When AsCaLi₂P in Cm, monoclinic is calculated with HSE06 (remark: doubtful: it includes the strain energy of another functional's geometry), the energy difference ΔE with respect to the I4mm ordered configuration is -3.404 meV per atom.